DFT results

Formula	Space group	Functional	Average Hf-site bond length (6 nearest neighbors) [Å]
HfPt₂S₂Se₄	#8	HSE06+D3	2.593